Simulation summary

Ti2TaAl3 in P-3m1
functional: DFT (r2SCAN)
resistivity times mean free path, ρλ (along c): 13.89 10⁻¹⁶ Ω m²

PdIrGe in P4/nmm
functional: DFT (r2SCAN)
resistivity times mean free path, ρλ (along c): 11.54 10⁻¹⁶ Ω m²

RbAu5 in P6/mmm
functional: DFT (PBEsol)
resistivity times mean free path, ρλ (along c): 14.68 10⁻¹⁶ Ω m²

Ti2S in P63/mmc
functional: DFT (PBEsol)
resistivity times mean free path, ρλ (along c): 28.36 10⁻¹⁶ Ω m²

TaNb2Pt3 in P4/mmm
functional: DFT (r2SCAN)
resistivity times mean free path, ρλ (along c): 9.678 10⁻¹⁶ Ω m²

In4SnSb in P4mm
functional: DFT (PBEsol)
resistivity times mean free path, ρλ (along c): 14.64 10⁻¹⁶ Ω m²

AuAgIn in P4/nmm
functional: DFT (r2SCAN)
resistivity times mean free path, ρλ (along c): 13.90 10⁻¹⁶ Ω m²

ZrAlSe in P4/nmm, with the lattice vectors of ZrGaSe
functional: DFT (PBEsol)
remark: doubtful
resistivity times mean free path, ρλ (along c): 32.16 10⁻¹⁶ Ω m²